Calculated properties

SrGaAlS4 (P4/nbm, no. 125), mobile holes (h⁺)
functional: HSE06 with spin–orbit coupling
peak relaxation-time-normalized power factor at 300 K: 21 ×10¹⁰ W/(m K² s)
peak relaxation-time-normalized power factor at 600 K: 38 ×10¹⁰ W/(m K² s)
peak relaxation-time-normalized power factor at 900 K: 51 ×10¹⁰ W/(m K² s)

TiSnO4 (I4_1md, no. 109), electron carriers
functional: HSE06 with spin–orbit coupling
peak relaxation-time-normalized power factor at 300 K: 4.6 ×10¹⁰ W/(m K² s)
peak relaxation-time-normalized power factor at 600 K: 13 ×10¹⁰ W/(m K² s)
peak relaxation-time-normalized power factor at 900 K: 22 ×10¹⁰ W/(m K² s)

RbMgBO3 (P2_13, no. 198), electron carriers
functional: HSE06 with spin–orbit coupling
peak relaxation-time-normalized power factor at 300 K: 2.9 ×10¹⁰ W/(m K² s)
peak relaxation-time-normalized power factor at 600 K: 8.2 ×10¹⁰ W/(m K² s)
peak relaxation-time-normalized power factor at 900 K: 15 ×10¹⁰ W/(m K² s)

NaVO2F2 (P2_1, no. 4), mobile holes (h⁺)
functional: r²SCAN with spin–orbit coupling
peak relaxation-time-normalized power factor at 300 K: 34 ×10¹⁰ W/(m K² s)
peak relaxation-time-normalized power factor at 600 K: 48 ×10¹⁰ W/(m K² s)
peak relaxation-time-normalized power factor at 900 K: 53 ×10¹⁰ W/(m K² s)